Calculated properties

Ni8Al [I4/mmm], neutral Ni vacancy defect (Vac_Ni) (next to 1 Al and 11 Ni), supercell of 27 atoms by r2SCAN meta-GGA => density of states N(E) averaged over approximately EF ± 0.4 eV 1.005 states/eV per atom, spin polarization near EF -62.35 %, total spin moment per cell 12.58 Bohr magnetons, maximum local spin moment 0.679 Bohr magnetons
OsOCl2 [Immm], N at the O position (N_O), 1/9 substitution by r2SCAN+D3(BJ) => density of states N(E) averaged over approximately EF ± 0.4 eV 0.218 states/eV per atom
Cu2Al3 [P-3m1] by r2SCAN+SOC => density of states N(E) averaged over approximately EF ± 0.4 eV 0.229 states/eV per atom
YRuGa5 [P4/mmm], Fe at the Ru position (Fe_Ru), 1/4 substitution by HSE06 hybrid DFT => density of states N(E) averaged over approximately EF ± 0.4 eV 0.297 states/eV per atom
Ga5Al3N6P2 [Cm] by r2SCAN+SOC => density of states N(E) averaged over approximately EF ± 0.4 eV 0.027 states/eV per atom
Ni4AlGe [Pmc21], Tl substituting for Al, 1 in 4 by r2SCAN+SOC => density of states N(E) averaged over approximately EF ± 0.4 eV 0.534 states/eV per atom
cobalt disulfide [Pa-3] by r2SCAN meta-GGA => density of states N(E) averaged over approximately EF ± 0.4 eV 0.311 states/eV per atom, spin polarization near EF 99.97 %, maximum local spin moment 1.050 Bohr magnetons [measured: ordered moment 0.882 μB (pyrite type, single crystal, for Co, 20 K, unpolarised neutron diffraction)]
MgAu6 [P4/mmm], neutral Mg vacancy defect (Vac_Mg), supercell of 28 atoms by MS1 => density of states N(E) averaged over approximately EF ± 0.4 eV 0.261 states/eV per atom
MgFePd6 [P4/mmm] by OFR2 => density of states N(E) averaged over approximately EF ± 0.4 eV 0.825 states/eV per atom, spin polarization near EF -13.13 %, maximum local spin moment 3.263 Bohr magnetons
TaCoNiSi3 [R3m], Au at the Co position (Au_Co), 1/4 substitution by DFT-LDA (remark: doubtful: the average over energy may be far from the value at the Fermi level itself, and can even change the other way) => density of states N(E) averaged over approximately EF ± 0.4 eV 0.367 states/eV per atom
IrO2 [Pa-3], F substituting for O, 1 in 16 by r2SCAN meta-GGA => density of states N(E) averaged over approximately EF ± 0.4 eV 0.600 states/eV per atom
ScNi5Ga7 [Imm2], Si at the Ga position (Si_Ga) (next to 7 Ga, 6 Ni and 1 Sc), x_Si = 14.3% by HISS (remark: doubtful: the average over energy may be far from the value at the Fermi level itself, and can even change the other way) => density of states N(E) averaged over approximately EF ± 0.4 eV 0.297 states/eV per atom
AgAl5 [P3m1], Cd at the Al position (Cd_Al) (site 6 of 10), 1/40 substitution by r2SCAN meta-GGA => density of states N(E) averaged over approximately EF ± 0.4 eV 0.341 states/eV per atom
La2Pd4As3P [P-4m2], neutral As-on-Pd antisite (site 2 of 3), 40-atom cell by optB88-vdW => density of states N(E) averaged over approximately EF ± 0.4 eV 0.349 states/eV per atom
La3ZnO6 [Cmc21], neutral La vacancy defect (Vac_La) (site 1 of 2), supercell of 40 atoms by DFT (PBEsol) => density of states N(E) averaged over approximately EF ± 0.4 eV 0.929 states/eV per atom
InAl2P2Sb [P3m1] by M06-SX (remark: doubtful: the average over energy may be far from the value at the Fermi level itself, and can even change the other way) => density of states N(E) averaged over approximately EF ± 0.4 eV 0.051 states/eV per atom